{"formula": "orthorhombic AuSnInSe3 (010) surface", "sg": "Cmcm, no. 63", "case": "13.9 Å film", "xc": "r2SCAN+D3(BJ)-ATM", "electron affinity [eV]": 3.94}
{"formula": "LiInI4O12", "case": "Sn_I (site 2 of 2) in a sheet, 1 in 8", "xc": "DFT-LDA", "remark": "doubtful", "electron affinity [eV]": 6.89}